Calculated properties

At the a search for hops corrected in HSE06 (with a learned potential, which alone relaxed some or all structures) level, Sr2Ga3Al (space group P-6m2) (ion: Ga, by: vacancy, directions: 1) shows a migration barrier for Ga by vacancies along the easiest path, by HSE06 of 0.86 eV.